| formula | space group | case | method | minimum plasma energy over polarizations [eV] | reflectance R at λ = 532 nm [%] | −Re(ε)/Im(ε) at a wavelength of 532 nm | CIELAB L* | colour coordinate a* | b* color value (+ yellow, − blue) |
|---|---|---|---|---|---|---|---|---|---|
| tetragonal Cd$_2$InSr | P4/mmm | wavelength: 532, thickness: 10 | PBEsol | 6.06 | 78 | 1.83 | 91 | 0.00 | 4 |